Computed values

formula  system  functional  remark  result
Nb(110) with a terrace F coverage of 3.3 nm⁻²  etch step *NbF3 + *F → NbF4(g) (the Nb is an adatom, and takes F from the terrace), 1.23 nm² cell  RPBE//r2SCAN+rVV10  not checked against measurements; a higher saddle may lie on the way; the product is barely a minimum  transition-state energy relative to the adsorbed products 0.00 eV
Si(100)-(2×1) passivated with one H per dimer atom (two per dimer)  etch step (*Ge)2(*SiH)SiF + HF(g) + H2O(g) → (*Ge)(*SiH)SiF2 + *GeH + H2O(g) (HF breaking the Si-Ge back bond, with H2O as the proton's relay; Ge in place of two of the site's Si neighbours), 1.18 nm² cell  RPBE//r2SCAN+rVV10  r2SCAN+rVV10 missed its lab check on barriers; a higher saddle may lie on the way; the saddle covers only a later part of the step; the saddle covers only part of the step  transition-state energy relative to the adsorbed products 1.23 eV
normal O site near the interface of an amorphous HfO₂ film on amorphous In₃GaZn₂O₈  0.5 Å into the amorphous In3GaZn2O8 from interface 1, total charge +1, reaction: O-H → H on another O, sought towards the channel's middle  hybrid DFT (HSE06)  one path at one site in one model; not checked against measurements  barrier height for the reverse reaction 0.68 eV
tetragonal α-cristobalite SiO₂(101) slab covered by 2.4 OSi(CH3)3 and 2.4 OH per nm²  etch step (*O)Si(CH3)3 + FNO(g) → (*O)SiF(CH3)2 + CH3(NO)(g) (FNO replacing CH3), 1.63 nm² cell  HSE06-D3(BJ)//r2SCAN+rVV10  r2SCAN+rVV10 missed its lab check on barriers; a lower path may exist; a structure isn't fully relaxed  transition-state energy relative to the adsorbed products 3.76 eV
Si DB with N_2O backbonding near the Si₄O₅N₂/Si(001) interface  4.1 Å into the amorphous Si4O5N2 from interface 1, total charge 0, reaction: Si• + NH3 → Si-NH2 + H  r2SCAN+rVV10  one path at one site in one model; the bonds that change differ from those named; not checked against measurements  barrier height for the reverse reaction 0.15 eV
Ga dangling bond backed by two As atoms and one O atom near the Al₂O₃ interface with the cation-terminated (001) face of In₀.₅Ga₀.₅As  0.5 Å into the In0.5Ga0.5As from interface 2, the lower cation-terminated (001) face of In0.5Ga0.5As against Al2O3, total charge 0, reaction: among the atoms of Ga• + HF, a step that breaks In-As, In-F, Al-O and O-H and forms Ga-F, In-H and Al-F  DFT (r2SCAN)  one path at one site in one model; a more direct path may be much lower; the products have a lower arrangement; not checked against measurements  barrier height for the reverse reaction 0.28 eV
(0001̄) surface of GaN, hydrogen-terminated away from the reaction site  reaction CH3* + H* → CH4(g) (recombinative desorption) at two neighbouring top atoms (N-CH3 and N-H), H on three top atoms in four, 1.05 nm² cell  RPBE//r2SCAN+rVV10  r2SCAN+rVV10 missed its lab check on barriers; a higher saddle may lie on the way; a spin crossing wasn't calculated; its electronic state is in doubt; the saddle covers only part of the step  energy barrier of the reverse surface reaction, from adsorbed products 0.46 eV
Si dangling-bond trap with three C back-bonds near the nitridated SiO₂/4H-SiC interface on the polar faces  0.7 Å into the 4H-SiC from interface 1, the Si face, (0001), of 4H-SiC against nitrided SiO2, total charge +1, reaction: Si-H → bare Si + H in a nearby bond  HISS  one path at one site in one model; the same calculation in HSE06 missed its lab check  barrier height for the reverse reaction 0.06 eV
Si₀.₅Ge₀.₅(100)-2×1 capped with one Cl per dimer atom  etch step (*Ge)(*Si)SiCl2 → the surface without it + SiCl2(g) (SiCl2 leaving; once the site has reacted with 1 HCl), 1.22 nm² cell  r2SCAN+rVV10  this method missed its lab check on barriers; a lower path may exist; includes the strain of a crowded layer; one random arrangement of the alloy; the product is barely a minimum; the saddle may be that of another motion  transition-state energy relative to the adsorbed products 0.01 eV
silicon dangling bond backed by two Si and one Ge near the interface of HfO₂/SiO₂ on Si₀.₇₅Ge₀.₂₅(001) biaxially strained to Si  0.4 Å into the Si0.75Ge0.25 from interface 1, the upper (001) face of Si0.75Ge0.25 against SiO2, total charge 0, reaction: Si-H → bare Si + H in a nearby bond  DFT (r2SCAN)  one path at one site in one model; the products have a lower arrangement; the same calculation in HSE06 missed its lab check  barrier height for the reverse reaction 0.61 eV; reaction energy 1.84 eV
Si_3≡Si• centre near the interface of SiO₂ on Si₀.₇₅Ge₀.₂₅(001) strained to Si  0.8 Å into the Si0.75Ge0.25 from interface 2, total charge 0, reaction: Si• + H2O → Si-OH + H  DFT (r2SCAN)  one path at one site in one model; the bonds that change differ from those named; the released atom ends up bonded, not free; not checked against measurements  barrier height for the reverse reaction 0.95 eV
H-terminated Ge(001)-(2×1) except at the reaction site  reaction Ge2H6(g) → GeH3* + GeH3* (dissociative adsorption; GeH3 goes to the Sn atom and GeH3 to the Ge atom) at the two atoms of one dimer (bare Ge and bare Sn), 2.56 nm² cell  HSE06-D3(BJ)//r2SCAN+rVV10 with a ωB97M-V cluster correction  r2SCAN+rVV10 missed its lab check on barriers; a lower path may exist; other bonds change too; the product isn't quite the equation's  activation energy for the back reaction 1.32 eV